First-principles data

GGA-PBEsol gives intermetallic CoPd [Cmcm, no. 63] a mean current spin polarization ⟨P⟩ (e-ph scattering only) of 94 %, a largest phonon-limited transport spin polarisation along any direction of 95 %, an abs(mean current spin polarization), e–ph scattering only of 94 % and a ρel-ph (T = 300 K, lowest-resistivity direction) of 3.41 μΩ-cm.
r²SCAN gives zircon (O₄SiZr) a r2SCAN Boltzmann-transport lattice thermal conductivity κl along the best-conducting direction at room temperature of 24.15 W/(m K).